First-principles data

orthorhombic Mo1 Pd4 Pt3 [#59] / r2SCAN / volume-specific absorption cross-section σ_abs/V of a small sphere in H₂O (400–700 nm) 8.3 μm²/μm³ / volume-specific absorption cross-section σ_abs/V of a small sphere in H₂O (700–1350 nm) 2.0 μm²/μm³
tetragonal La1 Pt1 Y1 [#129] / r2SCAN / volume-specific absorption cross-section σ_abs/V of a small sphere in H₂O (400–700 nm) 21 μm²/μm³ / volume-specific absorption cross-section σ_abs/V of a small sphere in H₂O (700–1350 nm) 6.2 μm²/μm³
CaMg2Ni [Cmcm] / r2SCAN / volume-specific absorption cross-section σ_abs/V of a small sphere in H₂O (400–700 nm) 19 μm²/μm³ / volume-specific absorption cross-section σ_abs/V of a small sphere in H₂O (700–1350 nm) 5.3 μm²/μm³
monoclinic Ga2 Ir1 Y2 [#12] / r2SCAN / volume-specific absorption cross-section σ_abs/V of a small sphere in H₂O (400–700 nm) 17 μm²/μm³ / volume-specific absorption cross-section σ_abs/V of a small sphere in H₂O (700–1350 nm) 5.9 μm²/μm³
orthorhombic Co1 Cu1 Pt1 Ti1 [#47] / r2SCAN / volume-specific absorption cross-section σ_abs/V of a small sphere in H₂O (400–700 nm) 8.6 μm²/μm³ / volume-specific absorption cross-section σ_abs/V of a small sphere in H₂O (700–1350 nm) 2.2 μm²/μm³
RbTcCl6 [R-3m] / r2SCAN+rVV10 / volume-specific absorption cross-section σ_abs/V of a small sphere in H₂O (400–700 nm) 12 μm²/μm³ / volume-specific absorption cross-section σ_abs/V of a small sphere in H₂O (700–1350 nm) 3.5 μm²/μm³
orthorhombic Pd1 Sn3 [#63] / r2SCAN / volume-specific absorption cross-section σ_abs/V of a small sphere in H₂O (400–700 nm) 10 μm²/μm³ / volume-specific absorption cross-section σ_abs/V of a small sphere in H₂O (700–1350 nm) 2.6 μm²/μm³
Sc2RuGa2 [C2/m] / r2SCAN / volume-specific absorption cross-section σ_abs/V of a small sphere in H₂O (400–700 nm) 15 μm²/μm³ / volume-specific absorption cross-section σ_abs/V of a small sphere in H₂O (700–1350 nm) 4.5 μm²/μm³
CaRh2Ga3 [P6/mmm] / r2SCAN / volume-specific absorption cross-section σ_abs/V of a small sphere in H₂O (400–700 nm) 25 μm²/μm³ / volume-specific absorption cross-section σ_abs/V of a small sphere in H₂O (700–1350 nm) 4.5 μm²/μm³
tetragonal Al1 Hf1 Rh4 Zn2 [#123] / r2SCAN / volume-specific absorption cross-section σ_abs/V of a small sphere in H₂O (400–700 nm) 13 μm²/μm³ / volume-specific absorption cross-section σ_abs/V of a small sphere in H₂O (700–1350 nm) 5.4 μm²/μm³
tetragonal In2 Mg6 N1 [#123] / r2SCAN / volume-specific absorption cross-section σ_abs/V of a small sphere in H₂O (400–700 nm) 14 μm²/μm³ / volume-specific absorption cross-section σ_abs/V of a small sphere in H₂O (700–1350 nm) 4.7 μm²/μm³
monoclinic Pd3 Pt1 Si4 [#6] / r2SCAN / volume-specific absorption cross-section σ_abs/V of a small sphere in H₂O (400–700 nm) 13 μm²/μm³ / volume-specific absorption cross-section σ_abs/V of a small sphere in H₂O (700–1350 nm) 8.3 μm²/μm³
Gd2Rh2Cd [Immm] / r2SCAN / volume-specific absorption cross-section σ_abs/V of a small sphere in H₂O (400–700 nm) 15 μm²/μm³ / volume-specific absorption cross-section σ_abs/V of a small sphere in H₂O (700–1350 nm) 6.5 μm²/μm³
YMgCu2Ge2 [P-3m1] / r2SCAN / volume-specific absorption cross-section σ_abs/V of a small sphere in H₂O (400–700 nm) 14 μm²/μm³ / volume-specific absorption cross-section σ_abs/V of a small sphere in H₂O (700–1350 nm) 8.9 μm²/μm³
Cu2Se3S [Pm] / r2SCAN / volume-specific absorption cross-section σ_abs/V of a small sphere in H₂O (400–700 nm) 18 μm²/μm³ / volume-specific absorption cross-section σ_abs/V of a small sphere in H₂O (700–1350 nm) 18 μm²/μm³
orthorhombic Ag1 Ga6 Mg1 [#65] / r2SCAN / volume-specific absorption cross-section σ_abs/V of a small sphere in H₂O (400–700 nm) 3.9 μm²/μm³ / volume-specific absorption cross-section σ_abs/V of a small sphere in H₂O (700–1350 nm) 0.89 μm²/μm³
tetragonal Sn2 Sr1 Zn2 [#139] / r2SCAN / volume-specific absorption cross-section σ_abs/V of a small sphere in H₂O (400–700 nm) 13 μm²/μm³ / volume-specific absorption cross-section σ_abs/V of a small sphere in H₂O (700–1350 nm) 3.3 μm²/μm³
HfNbSi [Pnma] / r2SCAN / volume-specific absorption cross-section σ_abs/V of a small sphere in H₂O (400–700 nm) 13 μm²/μm³ / volume-specific absorption cross-section σ_abs/V of a small sphere in H₂O (700–1350 nm) 4.6 μm²/μm³
TmCd2 [P6/mmm] / r2SCAN / volume-specific absorption cross-section σ_abs/V of a small sphere in H₂O (400–700 nm) 22 μm²/μm³ / volume-specific absorption cross-section σ_abs/V of a small sphere in H₂O (700–1350 nm) 6.3 μm²/μm³
cubic Cu1 Fe1 Ni1 Rh1 [#216] / r2SCAN / volume-specific absorption cross-section σ_abs/V of a small sphere in H₂O (400–700 nm) 11 μm²/μm³ / volume-specific absorption cross-section σ_abs/V of a small sphere in H₂O (700–1350 nm) 3.5 μm²/μm³
hexagonal Ge2 Rh6 Si1 [#189] / r2SCAN / volume-specific absorption cross-section σ_abs/V of a small sphere in H₂O (400–700 nm) 17 μm²/μm³ / volume-specific absorption cross-section σ_abs/V of a small sphere in H₂O (700–1350 nm) 3.7 μm²/μm³
tetragonal Ga2 Mg1 Sr1 Zn1 [#119] / r2SCAN / volume-specific absorption cross-section σ_abs/V of a small sphere in H₂O (400–700 nm) 17 μm²/μm³ / volume-specific absorption cross-section σ_abs/V of a small sphere in H₂O (700–1350 nm) 8.3 μm²/μm³
ScCu2In [P63/mmc] / r2SCAN / volume-specific absorption cross-section σ_abs/V of a small sphere in H₂O (400–700 nm) 16 μm²/μm³ / volume-specific absorption cross-section σ_abs/V of a small sphere in H₂O (700–1350 nm) 8.8 μm²/μm³
Ni2RhAl3 [P4/mmm] / r2SCAN / volume-specific absorption cross-section σ_abs/V of a small sphere in H₂O (400–700 nm) 24 μm²/μm³ / volume-specific absorption cross-section σ_abs/V of a small sphere in H₂O (700–1350 nm) 6.4 μm²/μm³